Compound; Symmetry; Theory; Mass per unit volume [g/cm3]; E_compound − E_competing phases [meV per atom]; Energy of cohesion [eV atom⁻¹]
weberite-type Gd3NbO7; Cmcm, no. 63; DFT (r2SCAN); 7.48; -6; 7.03